Calculated properties

According to r2SCAN+rVV10, the reaction O-GaMe2* + glycol → O-GaMe(OCH2CH2OH)* + CH4 (co-reactant's ligand exchange; following O-H* + GaMe3 → O-GaMe2* + CH4; the grafted Ga is bonded to one O and one OH of the surface) on α-cristobalite SiO₂(101) with a single-silanol density of 4.9 nm⁻² (1.63 nm² cell) (remark: includes a rearrangement of the surface) has a change in zero-point energy upon adsorption, before any reaction of 0.02 eV.
At the r2SCAN+rVV10 level, the etch step CF3I(g) → CF3 (on 1 O) + I (on 1 Al), with the surface's O-Al and O-Al formed (CF3I breaking its C-I bond) on bare α-Al2O3(0001) (1.37 nm² cell) shows a ΔE_ZPE of adsorption into the pre-reaction state of 0.01 eV and a vibrational zero-point correction to the product energy with respect to the infinitely separated reactants of 0.05 eV.